## monoclinic gallium oxide, C_{O}–C_{O} pair
r2SCAN meta-GGA results
binding energy Eb (energy released on pairing) for C_{O}^× + C_{O}^• -> (C_{O}-C_{O})^•: 3.32 eV
binding energy Eb (energy released on pairing) for C_{O}′ + C_{O}^× -> (C_{O}-C_{O})′: 2.90 eV
binding energy Eb (energy released on pairing) for C_{O}′ + C_{O}′ -> (C_{O}-C_{O})′′: 2.81 eV

## monoclinic zirconia, Nb_{Zr}–Sr_{Zr} pair
HSE06 hybrid DFT results
remark: the host may rearrange around Nb_Zr–Sr_Zr(+2); a lower state of Nb_Zr–Sr_Zr(+2) may be missing; the host may rearrange around Sr_Zr(+2)
binding energy Eb (energy released on pairing) for Fermi level at the host's own trapped hole's level: 0.29 eV

## monoclinic HfO2 in P21/c, Sn on Hf's site next to interstitial N
HSE06 hybrid DFT results
remark: N_i can rearrange into a lower defect
binding energy Eb (energy released on pairing) for Fermi level in the middle of the gap: 0.31 eV
binding energy Eb (energy released on pairing) for neutral pair from neutral constituents: 0.27 eV

## alpha-quartz silica in P3221, Mg_{Si}–Cu_{i} pair
HSE06 hybrid DFT results
remark: Mg_Si–Cu_i(+1) can rearrange into a lower defect; Mg_Si–Cu_i can rearrange into a lower defect; the host may rearrange around Mg_Si(0)
binding energy Eb (energy released on pairing) for Mg_{Si}^× + Cu_{i}^• -> (Mg_{Si}-Cu_{i})^•: 2.93 eV

## cubic indium phosphide in F-43m, O_{P}–H_{i} pair
HSE06 hybrid DFT results
binding energy Eb (energy released on pairing) for Fermi level at the valence band maximum: 0.79 eV
binding energy Eb (energy released on pairing) for Fermi level in the middle of the gap: 0.79 eV

## HfSiO4 (hafnium silicate) in I41/amd, Ti_{Hf}–H_{i} pair
r2SCAN meta-GGA results
binding energy Eb (energy released on pairing) for Ti_{Hf}^× + H_{i}^• -> (Ti_{Hf}-H_{i})^•: 0.24 eV
binding energy Eb (energy released on pairing) for Ti_{Hf}′ + H_{i}^• -> (Ti_{Hf}-H_{i})^×: 0.71 eV
binding energy Eb (energy released on pairing) for Ti_{Hf}′ + H_{i}′ -> (Ti_{Hf}-H_{i})′′: -0.27 eV
binding energy Eb (energy released on pairing) for Ti_{Hf}′′ + H_{i}′ -> (Ti_{Hf}-H_{i})′′′: -0.43 eV

## 4H-silicon carbide in P63mc, Sc_{Si}–Si_{C} pair
HSE06 hybrid DFT results
binding energy Eb (energy released on pairing) for Sc_{Si}^× + Si_{C}^• + 2 h⁺ -> (Sc_{Si}-Si_{C})^•••: 3.09 eV
binding energy Eb (energy released on pairing) for Sc_{Si}^× + Si_{C}^• -> (Sc_{Si}-Si_{C})^•: 1.30 eV
binding energy Eb (energy released on pairing) for Sc_{Si}^× + Si_{C}^× -> (Sc_{Si}-Si_{C})^×: 0.69 eV
binding energy Eb (energy released on pairing) for Sc_{Si}′ + Si_{C}^× -> (Sc_{Si}-Si_{C})′: -0.26 eV

## sapphire (alumina), Cl_{O}–Ge_{Al} pair
HSE06 hybrid DFT results
binding energy Eb (energy released on pairing) for Fermi level at the valence band maximum: -0.59 eV
binding energy Eb (energy released on pairing) for Fermi level in the middle of the gap: -0.59 eV
binding energy Eb (energy released on pairing) for neutral pair from neutral constituents: 4.03 eV